## Al2NP (P3m1, #156), at 2.5 GPa
PBEsol results
calculated energy gap: 0.00 eV